Task: estimate the GGA-PBEsol result for RuCo<sub>2</sub>VTaHfSrSb<sub>4</sub> in R3m.
Answer: rigidity modulus 55 GPa and E 142 GPa

Q: What does r²SCAN give for wadeite-type TiTl<sub>2</sub>Si<sub>3</sub>O<sub>9</sub>?
A: The V/N is 13.6 Å^3/atom.